Computed values

Compound  Theory  Remark  Result
Sr$_{0.7}$Hf$_{0.3}$O$_{1.3}$/GaN heterojunction  r2SCAN with hybrid band edges  a learned potential made the glass; this method failed a lab check: barrier for electrons  electron barrier 1.697 eV
CoSi$_{2}$(110)/1L HfS$_{2}$ contact  r2SCAN+rVV10 with HSE06 band edges  this method failed a lab check: a barrier's change between two contacts, against spectra  electron barrier 0.36 eV; hole barrier 1.693 eV